First-principles data

Li2FeCrO4 [I-4m2]
functional: r²SCAN+U
net spin moment: 0.0 μB per atom

CaTaCu2As3 [#17]
functional: r²SCAN
net spin moment: 0.0 μB per atom

Y2PtSe5 [#11]
functional: r²SCAN+rVV10
net spin moment: 0.0 μB per atom

Ta5N3 [#157]
functional: r²SCAN
net spin moment: 0.0 μB per atom